First-principles data

BaMg2Bi2 in R-3m / HSE06+D3 / calculated bandgap energy: 0.00 eV